Computed values

WC predicts that phosphorus incorporated on the germanium sublattice (next to 4 Si) in Si$_3$Ge$_2$Sn (P3m1) (under +1% of biaxial strain in the (0001) plane (on the ordered crystal's own axes), 1 in 8) (remark: doubtful) has a total magnetic moment per cell of 0.316 μB and a largest atomic spin magnetic moment of 0.016 μB. PBEsol+D3(BJ) gives a neutral hydrogen interstitial defect in beta-Si$_3$N$_4$ (P6$_3$/m) (28-atom cell) (remark: doubtful) a total magnetic moment per cell of 0.000 μB and a largest atomic spin magnetic moment of 0.000 μB. PBEsol predicts that iron incorporated on the silicon sublattice (site 1 of 2) in GeSi$_3$O$_8$ (Immm) (1 in 9) has a total magnetic moment per cell of 2 μB and a largest atomic spin magnetic moment of 1.572 μB. HSE06 predicts that the neutral arsenic vacancy in Zn$_3$CrAs$_2$Cl$_2$ (Cmm2) (32-atom cell) has a total magnetic moment per cell of 15 μB and a largest atomic spin magnetic moment of 3.463 μB. r²SCAN gives N substituting for O in rutile TiO2 (P42/mnm) (1 in 16) a total magnetic moment per cell of 1 μB and a largest atomic spin magnetic moment of 0.622 μB. LDA predicts that chlorine incorporated on the oxygen sublattice in SnO (Pmn2$_1$) (1 in 16) (remark: doubtful) has a total magnetic moment per cell of 0.442 μB and a largest atomic spin magnetic moment of 0.090 μB. PBE gives the neutral phosphorus vacancy (site 3 of 7) in Al$_6$GaP$_7$ (Cm) (42-atom cell) (remark: doubtful: the moment doesn't fit the electron count, so bands are partly filled on this k-mesh) a total magnetic moment per cell of 0.868 μB and a largest atomic spin magnetic moment of 0.193 μB. mBJ gives a neutral Li interstitial in zinc-blende BeSe (F-43m) (32-atom cell) (remark: doubtful: the moment doesn't fit the electron count, so bands are partly filled on this k-mesh) a total magnetic moment per cell of 0.773 μB and a largest atomic spin magnetic moment of 0.011 μB. PBEsol gives the neutral arsenic vacancy (site 1 of 2) in Al$_6$SbAs$_5$ (P31m) (36-atom cell) (remark: doubtful: the moment doesn't fit the electron count, so bands are partly filled on this k-mesh) a total magnetic moment per cell of 0.776 μB and a largest atomic spin magnetic moment of 0.039 μB. PBE gives antimony incorporated on the magnesium sublattice in Cr$_2$MgO$_4$ (I4$_1$/amd) (1 in 4) (remark: doubtful) a total magnetic moment per cell of 0.102 μB and a largest atomic spin magnetic moment of 3.129 μB. LDA gives a neutral Ti vacancy in BaTiO3 (Amm2) (under +2.4% of biaxial strain in the (001) plane, 30-atom cell) a total magnetic moment per cell of 3.968 μB and a largest atomic spin magnetic moment of 0.338 μB. PBE gives arsenic incorporated on the sulfur sublattice (3-fold site) in a sheet of Bi$_4$S$_3$Te$_3$ (1 in 6) (remark: doubtful: the moment doesn't fit the electron count, so bands are partly filled on this k-mesh) a total magnetic moment per cell of 0.577 μB and a largest atomic spin magnetic moment of 0.042 μB. PBE gives a neutral hydrogen interstitial defect in Al$_2$Sc$_2$YN$_5$ (C2/m) (30-atom cell) (remark: doubtful) a total magnetic moment per cell of 0.990 μB. PBEsol gives germanium incorporated on the gallium sublattice (site 1 of 4) in Al$_3$Ga$_4$PAs$_6$ (R3m) (8.33% Ge) (remark: doubtful) a total magnetic moment per cell of 0.250 μB and a largest atomic spin magnetic moment of 0.037 μB. PBE+rVV10L predicts that the neutral silicon vacancy (site 1 of 2) in ZrHfSi$_2$O$_8$ (I-4m2) (36-atom cell) has a total magnetic moment per cell of 3.998 μB and a largest atomic spin magnetic moment of 0.710 μB. r²SCAN gives a neutral Al vacancy (site 2 of 2) in In2GaAl2P5 (Cm) (30-atom cell) (remark: doubtful: the moment doesn't fit the electron count, so bands are partly filled on this k-mesh) a total magnetic moment per cell of 2.75 μB and a largest atomic spin magnetic moment of 0.335 μB. revPBE predicts that a neutral Ni vacancy in perovskite KNiF3 (Pm-3m) (40-atom cell) has a total magnetic moment per cell of 0.036 μB and a largest atomic spin magnetic moment of 1.613 μB. r²SCAN gives the neutral zinc vacancy (site 1 of 5) in ZnS (Cm) (30-atom cell) (remark: doubtful) a total magnetic moment per cell of 0.192 μB and a largest atomic spin magnetic moment of 0.037 μB. LDA predicts that Mg substituting for Cr in NaCrSe2 (R-3m) (25% Mg) (remark: doubtful: the moment doesn't fit the electron count, so bands are partly filled on this k-mesh) has a total magnetic moment per cell of 8.194 μB and a largest atomic spin magnetic moment of 2.707 μB. PBE+U predicts that the neutral zinc vacancy in V$_2$ZnO$_6$ (C2) (36-atom cell) has a total magnetic moment per cell of 2.002 μB and a largest atomic spin magnetic moment of 0.151 μB. TPSS predicts that a neutral Sb vacancy (site 1 of 2) in BiSbSeTe2 (Cm) (30-atom cell) (remark: doubtful: the moment doesn't fit the electron count, so bands are partly filled on this k-mesh) has a total magnetic moment per cell of 1.375 μB and a largest atomic spin magnetic moment of 0.111 μB. PBEsol predicts that Al substituting for Mg in Mg4TeO7 (F-43m) (1 in 8) (remark: doubtful) has a total magnetic moment per cell of 0.066 μB and a largest atomic spin magnetic moment of 0.012 μB. LDA gives tin incorporated on the aluminum sublattice in AlN (1 in 18) a total magnetic moment per cell of 0.926 μB and a largest atomic spin magnetic moment of 0.144 μB. PBEsol gives the neutral arsenic vacancy in In$_3$P$_2$As (I-4m2) (30-atom cell) (remark: doubtful: the moment doesn't fit the electron count, so bands are partly filled on this k-mesh) a total magnetic moment per cell of 0.731 μB and a largest atomic spin magnetic moment of 0.042 μB. PBE predicts that the neutral oxygen vacancy (6-fold site) in tetragonal TiSrO$_3$ (I4/mcm) (40-atom cell) (remark: doubtful) has a total magnetic moment per cell of 0.210 μB and a largest atomic spin magnetic moment of 0.021 μB. PBEsol+D3(BJ) gives silicon incorporated on the bismuth sublattice (site 3 of 4) in Bi$_4$Se$_3$Te$_3$ (Cm) (1 in 12) (remark: doubtful: the moment doesn't fit the electron count, so bands are partly filled on this k-mesh) a total magnetic moment per cell of 0.778 μB and a largest atomic spin magnetic moment of 0.114 μB. PBE+D3(BJ) predicts that Pb substituting for In in InGaSe2 (P-6m2) (1 in 8) (remark: doubtful: the moment doesn't fit the electron count, so bands are partly filled on this k-mesh) has a total magnetic moment per cell of 0.759 μB and a largest atomic spin magnetic moment of 0.073 μB. rSCAN gives the neutral tin vacancy (6-fold site) in spinel Sn$_3$N$_4$ (28-atom cell) a total magnetic moment per cell of 4 μB and a largest atomic spin magnetic moment of 0.503 μB. r²SCAN predicts that the neutral hafnium vacancy in t-HfO$_2$ (24-atom cell) has a total magnetic moment per cell of 4 μB and a largest atomic spin magnetic moment of 0.673 μB. SCAN predicts that cadmium incorporated on the aluminum sublattice in alpha-AlLiO$_2$ (under +1% of biaxial strain in the (0001) plane ({111} on the underlying cubic axes), 25% Cd) has a total magnetic moment per cell of 1 μB and a largest atomic spin magnetic moment of 0.139 μB. r²SCAN predicts that Si substituting for Ga (site 3 of 4) in Ga4Se3S (P3m1) (25% Si) (remark: doubtful) has a total magnetic moment per cell of 0.109 μB and a largest atomic spin magnetic moment of 0.019 μB. r²SCAN gives the neutral selenium vacancy (site 1 of 4) in TiHf$_3$S$_4$Se$_4$ (P3m1) (48-atom cell) (remark: doubtful: the moment doesn't fit the electron count, so bands are partly filled on this k-mesh) a total magnetic moment per cell of 1.352 μB and a largest atomic spin magnetic moment of 0.122 μB.